With r²SCAN, we obtain for Ba2La4Ti5O18 [R3m] an electron occupation of the 3d subshell per titanium atom of 2.0, a VBM-referenced center of mass of the occupied Ti 3d partial DOS of -3.00 eV, an electron occupation of the 2p subshell per oxygen atom of 4.9 and a VBM-referenced center of mass of the occupied O 2p partial DOS of -2.01 eV.